Formula, Space group, Functional, Y 4d orbital occupancy per atom, Mo 4d orbital occupancy per atom, Normalized first moment of the occupied Mo 4d projected density of states about EF [eV], Si 3p orbital occupancy per atom, Normalized first moment of the occupied Si 3p projected density of states about EF [eV], C 2p orbital occupancy per atom
Y4Mo2Si3C3, C2/c, r²SCAN, 2.1, 5.1, -3.08, 2.9, -3.38, 3.2